Simulation summary

reaction TiCpCl3* → TiCpCl2* + Cl* on Si-terminated C54-TiSi2(111) precovered with 8.8 Cl per nm², lateral cell area: 1.36 nm² | harmonic transition-state theory on RPBE//rev-vdW-DF2 (remark: the surface itself rearranges; the layer rearranges into a lower form than its reference; the layer has a lower arrangement that the search missed; counts from the reactant's rearranged layer; the top may be too high, as its layer is in a higher form than the reactant's; the search may have missed a lower arrangement of the layer; may include a further rebuilding of the surface; no saddle, and the path may rise further; may be too fast, as any rise to the separated fragments isn't counted; the reactant is unbound in this method, so this means little) | log₁₀ of the forward rate constant k_f (s⁻¹) at 200 °C -21.1 | log₁₀ of the forward rate constant k_f (s⁻¹) at 300 °C -15.4 | log₁₀ of the forward rate constant k_f (s⁻¹) at 400 °C -11.5
the reaction Ta(NH2)Br5* → Ta(HBr)(NH)Br4* on N-terminated ε-TaN(10-11) | harmonic transition-state theory on rev-vdW-DF2 (remark: this method missed its lab check on barriers; only an estimate, as no saddle converged) | log₁₀ of the forward rate constant k_f (s⁻¹) at 200 °C 0.0 | log₁₀ of the forward rate constant k_f (s⁻¹) at 300 °C 2.4 | log₁₀ of the forward rate constant k_f (s⁻¹) at 400 °C 4.1
cyclo[CH(SiCl₃)CHCHCHCH]* → (Cp)* + SiCl₃* on the Sc/Si-terminated ScSi(010) surface (axes c < a < b) | harmonic transition-state theory on RPBE//rev-vdW-DF2 (remark: no saddle was found on the path) | log₁₀ of the forward rate constant k_f (s⁻¹) at 200 °C 13.0 | log₁₀ of the forward rate constant k_f (s⁻¹) at 300 °C 13.1 | log₁₀ of the forward rate constant k_f (s⁻¹) at 400 °C 13.1 | log10 of the reverse reaction rate per site in s⁻¹ at unit coverages and 300 °C -9.1 | base-10 logarithm of the reactive sticking coefficient at 300 °C -2.1
the reaction CH2NH* → CH2* + NH* on Si-terminated HfSi(210) (axes b < c < a) | harmonic transition-state theory on rev-vdW-DF2 (remark: this method missed its lab check on barriers) | log₁₀ of the forward rate constant k_f (s⁻¹) at 200 °C 1.5 | log₁₀ of the forward rate constant k_f (s⁻¹) at 300 °C 3.7 | log₁₀ of the forward rate constant k_f (s⁻¹) at 400 °C 5.2 | log10 of the reverse reaction rate per site in s⁻¹ at unit coverages and 300 °C -7.1 | base-10 logarithm of the reactive sticking coefficient at 300 °C 0.0
reaction Ru(MeCp)2* → Ru(MeCp)* + (MeCp)* on Ru(0001) precovered with 10.1 H per nm², lateral cell area: 1.59 nm² | harmonic transition-state theory on rev-vdW-DF2 (remark: this method missed its lab check on clean surfaces' barriers; the search may have missed a lower arrangement of the layer; DFT didn't follow the whole path; may be too fast, as any rise to the separated fragments isn't counted) | log₁₀ of the forward rate constant k_f (s⁻¹) at 200 °C -1.9 | log₁₀ of the forward rate constant k_f (s⁻¹) at 300 °C 0.6 | log₁₀ of the forward rate constant k_f (s⁻¹) at 400 °C 2.4 | log10 of the reactive uptake coefficient at 300 °C, excluding site blocking by the layer -7.0
reaction Ru(chd)(CO)3* → Ru(cyclo[CH2CHCHCHCHCH])(CO)3* + H* on Ru/Si-terminated CsCl-type RuSi(110), chd: 1,3-cyclohexadiene | harmonic transition-state theory on rev-vdW-DF2 (remark: this method missed its lab check on barriers; the barrier may be too low, as DFT didn't follow the whole path; the barrier may be far too high, as the path may not begin at the reactant's lowest pose) | log₁₀ of the forward rate constant k_f (s⁻¹) at 200 °C -6.1 | log₁₀ of the forward rate constant k_f (s⁻¹) at 300 °C -2.4 | log₁₀ of the forward rate constant k_f (s⁻¹) at 400 °C 0.2 | base-10 logarithm of the reactive sticking coefficient at 300 °C -5.9
reaction ZrHI₃* + H* → ZrI₃* + H₂* on Al-terminated D023-ZrAl₃(110) | harmonic transition-state theory on r²SCAN+rVV10//rev-vdW-DF2 (remark: the same calculation in rev-vdW-DF2 missed its lab check on barriers; the saddle is only one stage's, and another may be higher; a lower path, on which other bonds change too, may exist; DFT didn't follow the whole path) | log10(k_f/s⁻¹) at 200 °C, per site at unit coverages 1.4 | log10(k_f/s⁻¹) at 300 °C, per site at unit coverages 3.8 | log10(k_f/s⁻¹) at 400 °C, per site at unit coverages 5.5 | log10 of the reverse reaction rate per site in s⁻¹ at unit coverages and 300 °C 9.6
HCOOH* dissociation to HCOO* and H* on the Ir(211) surface with 1.6 preadsorbed EtCp ligands per nm², lateral cell area: 1.82 nm² | harmonic transition-state theory on RPBE//rev-vdW-DF2 | log₁₀ of the forward rate constant k_f (s⁻¹) at 200 °C 13.0 | log₁₀ of the forward rate constant k_f (s⁻¹) at 300 °C 13.1 | log₁₀ of the forward rate constant k_f (s⁻¹) at 400 °C 13.1 | log10 of the reverse reaction rate per site in s⁻¹ at unit coverages and 300 °C 2.5
reaction SiH2SiH2* → 2 SiH2* on Si-terminated ZrSi2(021) (axes c < a < b) | harmonic transition-state theory on RPBE//rev-vdW-DF2 (remark: a much lower path may exist) | log₁₀ of the forward rate constant k_f (s⁻¹) at 200 °C -2.3 | log₁₀ of the forward rate constant k_f (s⁻¹) at 300 °C 0.4 | log₁₀ of the forward rate constant k_f (s⁻¹) at 400 °C 2.3 | log10 of the reverse reaction rate per site in s⁻¹ at unit coverages and 300 °C 2.8
reaction Hdmap* → dmap* + H* on Al/Cu-terminated η2-CuAl(001) (axes b < c < a), Hdmap: 1-dimethylamino-2-propanol, dmap: 1-dimethylamino-2-propoxide | harmonic transition-state theory on r²SCAN+rVV10//rev-vdW-DF2 (remark: the same calculation in rev-vdW-DF2 missed its lab check on barriers) | log₁₀ of the forward rate constant k_f (s⁻¹) at 200 °C 9.8 | log₁₀ of the forward rate constant k_f (s⁻¹) at 300 °C 10.3 | log₁₀ of the forward rate constant k_f (s⁻¹) at 400 °C 10.7 | log10 of the reverse reaction rate per site in s⁻¹ at unit coverages and 300 °C 0.9 | base-10 logarithm of the reactive sticking coefficient at 300 °C 0.0
the reaction H2* → 2 H* on Al/Ni-terminated NiAl(110) precovered with 8.5 CH3 per nm², 0.94 nm² cell | harmonic transition-state theory on optB88-vdW//rev-vdW-DF2 (remark: the same calculation in rev-vdW-DF2 missed its lab check on clean surfaces' barriers; DFT didn't follow the whole path) | log₁₀ of the forward rate constant k_f (s⁻¹) at 200 °C 0.2 | log₁₀ of the forward rate constant k_f (s⁻¹) at 300 °C 1.9 | log₁₀ of the forward rate constant k_f (s⁻¹) at 400 °C 3.1 | log10 of the reverse reaction rate per site in s⁻¹ at unit coverages and 300 °C 2.9 | log10 of the reactive uptake coefficient at 300 °C, excluding site blocking by the layer -9.6
cyclo[C(O)CHCHCHCHCH](ads) → CHCHCHCHCHCO(ads) on Rh(100) | harmonic transition-state theory on rev-vdW-DF2 (remark: this method missed its lab check on barriers) | log₁₀ of the forward rate constant k_f (s⁻¹) at 200 °C 2.5 | log₁₀ of the forward rate constant k_f (s⁻¹) at 300 °C 4.4 | log₁₀ of the forward rate constant k_f (s⁻¹) at 400 °C 5.7 | base-10 logarithm of the reverse reaction rate constant in s⁻¹ at 300 °C 6.4
Mo₃Si(110) surface reaction SiBr₄* → SiBr₃* + Br* (Si-terminated slab, 11.8 at./nm² of preadsorbed Si), lateral cell area: 1.35 nm² | harmonic transition-state theory on optB88-vdW//rev-vdW-DF2 (remark: the same calculation in rev-vdW-DF2 missed its lab check on clean surfaces' barriers; the saddle is mainly another motion than the bond's breaking) | log₁₀ of the forward rate constant k_f (s⁻¹) at 200 °C 8.0 | log₁₀ of the forward rate constant k_f (s⁻¹) at 300 °C 8.8 | log₁₀ of the forward rate constant k_f (s⁻¹) at 400 °C 9.4 | base-10 logarithm of the reactive sticking coefficient at 300 °C -2.0
reaction Si2H6* → 2 SiH3* on Si-terminated CoSi2(111) precovered with 0.7 iPr-dad per nm², 1.49 nm² cell, iPr-dad: 1,4-diisopropyl-1,4-diazabutadiene | harmonic transition-state theory on r²SCAN+rVV10//rev-vdW-DF2 (remark: the same calculation in rev-vdW-DF2 missed its lab check on clean surfaces' barriers) | log₁₀ of the forward rate constant k_f (s⁻¹) at 200 °C 3.6 | log₁₀ of the forward rate constant k_f (s⁻¹) at 300 °C 5.0 | log₁₀ of the forward rate constant k_f (s⁻¹) at 400 °C 6.0 | log10 of the reverse reaction rate per site in s⁻¹ at unit coverages and 300 °C -10.7 | log10 of the reactive uptake coefficient at 300 °C, excluding site blocking by the layer -6.6
Al(C₂H₅)₃* → Al(C₂H₅)₂* + C₂H₅* step on Al-terminated Al₃Ta(110) already holding 2.9 N(CH₃)₂* per nm², lateral cell area: 1.4 nm² | harmonic transition-state theory on rev-vdW-DF2 (remark: this method missed its lab check on clean surfaces' barriers; it may split as it lands; the layer rearranges into a higher form than its reference, and a lower one may exist; may be too fast, as any rise to the separated fragments isn't counted) | log₁₀ of the forward rate constant k_f (s⁻¹) at 200 °C 8.5 | log₁₀ of the forward rate constant k_f (s⁻¹) at 300 °C 8.8 | log₁₀ of the forward rate constant k_f (s⁻¹) at 400 °C 9.0
reaction RuF₅* → RuF₄* + F* on Al-terminated RuAl(100) precovered with 4.7 C₂H₅ per nm², lateral cell area: 1.07 nm² | harmonic transition-state theory on r²SCAN+rVV10//rev-vdW-DF2 (remark: the same calculation in rev-vdW-DF2 missed its lab check on clean surfaces' barriers; the layer rearranges into a higher form than its reference, and a lower one may exist; it may split as it lands; may be too fast, as any rise to the separated fragments isn't counted) | log₁₀ of the forward rate constant k_f (s⁻¹) at 200 °C 2.8 | log₁₀ of the forward rate constant k_f (s⁻¹) at 300 °C 4.6 | log₁₀ of the forward rate constant k_f (s⁻¹) at 400 °C 6.0
reaction Ni(CH₂CHCH₂)₂* → Ni(CH₂CHCH₂)(CH₂CCH₂)* + H* on Ni-terminated δ-Ni₂Si(100) (axes b < a < c) precovered with 8.6 SiCl per nm², lateral cell area: 1.05 nm² | harmonic transition-state theory on r²SCAN+rVV10//rev-vdW-DF2 (remark: the same calculation in rev-vdW-DF2 missed its lab check on clean surfaces' barriers; the layer has a lower arrangement that the search missed; the surface itself rearranges; the layer rearranges into a higher form than its reference, and a lower one may exist; the barrier may be too low, as DFT didn't follow the whole path) | log₁₀ of the forward rate constant k_f (s⁻¹) at 200 °C -42.0 | log₁₀ of the forward rate constant k_f (s⁻¹) at 300 °C -32.8 | log₁₀ of the forward rate constant k_f (s⁻¹) at 400 °C -26.4 | log10 of the reactive uptake coefficient at 300 °C, excluding site blocking by the layer -45.2
reaction Si2Cl6* → 2 SiCl3* on Si-terminated tetragonal MoSi2(112) precovered with 3.2 PF3 per nm², lateral cell area: 1.24 nm² | harmonic transition-state theory on optB88-vdW//rev-vdW-DF2 (remark: the same calculation in rev-vdW-DF2 missed its lab check on clean surfaces' barriers; an adsorbed state may be short-lived; a lower path may have been missed; only an estimate, as no saddle converged; may be too fast, as any rise to the separated fragments isn't counted) | log₁₀ of the forward rate constant k_f (s⁻¹) at 200 °C 6.8 | log₁₀ of the forward rate constant k_f (s⁻¹) at 300 °C 7.7 | log₁₀ of the forward rate constant k_f (s⁻¹) at 400 °C 8.3
CH₃CHCH₂* → CH₃CCH₂* + H* on the Al-terminated Ni₂Al₃(101̄1) surface | harmonic transition-state theory on r²SCAN+rVV10//rev-vdW-DF2 (remark: the same calculation in rev-vdW-DF2 missed its lab check on barriers) | log₁₀ of the forward rate constant k_f (s⁻¹) at 200 °C 1.1 | log₁₀ of the forward rate constant k_f (s⁻¹) at 300 °C 3.2 | log₁₀ of the forward rate constant k_f (s⁻¹) at 400 °C 4.7 | log10 of the reverse reaction rate per site in s⁻¹ at unit coverages and 300 °C 5.0 | base-10 logarithm of the reactive sticking coefficient at 300 °C -0.3
SiHCl₃* ⟶ SiHCl₂* + Cl* on a 19.1 nm⁻² Ir-precovered, Si-terminated IrSi(011) surface (b < a < c), lateral cell area: 1.57 nm² | harmonic transition-state theory on RPBE//rev-vdW-DF2 (remark: the surface itself rearranges; it may split as it lands; the saddle is mainly another motion than the bond's breaking; the reactant is unbound in this method, so this means little) | log₁₀ of the forward rate constant k_f (s⁻¹) at 200 °C 6.4 | log₁₀ of the forward rate constant k_f (s⁻¹) at 300 °C 7.4 | log₁₀ of the forward rate constant k_f (s⁻¹) at 400 °C 8.1
the reaction TiO(CH3CH(CH3)O)2* → TiO(CH3CH(CH3)O)* + CH3CH(CH3)O* on N/Ti-terminated TiN(100) | harmonic transition-state theory on r²SCAN+rVV10//rev-vdW-DF2 (remark: the same calculation in rev-vdW-DF2 missed its lab check on barriers) | log₁₀ of the forward rate constant k_f (s⁻¹) at 200 °C -8.4 | log₁₀ of the forward rate constant k_f (s⁻¹) at 300 °C -4.7 | log₁₀ of the forward rate constant k_f (s⁻¹) at 400 °C -2.2 | log10 of the reverse reaction rate per site in s⁻¹ at unit coverages and 300 °C 5.3
reaction hfac* → CF3CCHC(CF3)O* + O* on Al/Cu-terminated θ-CuAl2(101), hfac: hexafluoroacetylacetonate | harmonic transition-state theory on RPBE//rev-vdW-DF2 (remark: the surface itself rearranges; further bonds break past the saddle) | log₁₀ of the forward rate constant k_f (s⁻¹) at 200 °C 7.5 | log₁₀ of the forward rate constant k_f (s⁻¹) at 300 °C 8.5 | log₁₀ of the forward rate constant k_f (s⁻¹) at 400 °C 9.2
surface reaction Mo(cyclo[CCHCHCHCH])(CH₂CHCH₂)(CO)₂_ads → Mo(CH₂CHCH₂)(CO)₂_ads + cyclo[CCHCHCHCH]_ads on Mo(321) | harmonic transition-state theory on optB88-vdW//rev-vdW-DF2 (remark: the same calculation in rev-vdW-DF2 missed its lab check on barriers; an adsorbate's ring lies on the surface, and has nearly left its metal; the saddle has no imaginary mode on a rigid slab) | log₁₀ of the forward rate constant k_f (s⁻¹) at 200 °C 7.2 | log₁₀ of the forward rate constant k_f (s⁻¹) at 300 °C 8.3 | log₁₀ of the forward rate constant k_f (s⁻¹) at 400 °C 9.0
reaction Ni(CH3CH(CH3)NCHCHNC(CH3)CH3)(iPr-dad)* → Ni(iPr-dad)* + CH3CH(CH3)NCHCHNC(CH3)CH3* on Ni/Si-terminated NiSi(010) (axes b < a < c), iPr-dad: 1,4-diisopropyl-1,4-diazabutadiene | harmonic transition-state theory on RPBE//rev-vdW-DF2 (remark: may include a sideways shift of the top layer, which this method favours) | log₁₀ of the forward rate constant k_f (s⁻¹) at 200 °C 13.0 | log₁₀ of the forward rate constant k_f (s⁻¹) at 300 °C 13.1 | log₁₀ of the forward rate constant k_f (s⁻¹) at 400 °C 13.1